DFT results

Within r2SCAN+rVV10//rev-vdW-DF2, the bond-breaking step H2O* → OH* + H* on oxygen-precovered molybdenum (110), 8.0 O nm⁻² (A = 1.12 nm²) (remark: the same calculation in rev-vdW-DF2 missed its lab check on clean surfaces' barriers; the barrier may be too high, as the path starts above the reactants' lowest state) is found to have an activation barrier from the adsorbed reactant of 0.78 eV, a reverse activation barrier from the separately adsorbed products of 1.74 eV and an energy of the transition state less that on the clean surface, both relative to the gas of 0.30 eV.
Within RPBE//rev-vdW-DF2, the reaction Ru(chd)* → Ru(cyclo[CH2CHCHCHCHCH])* + H* on Ru(0001) (chd: 1,3-cyclohexadiene) (remark: the barrier may be too low, as DFT didn't follow the whole path) is found to have an activation barrier from the adsorbed reactant of 0.59 eV.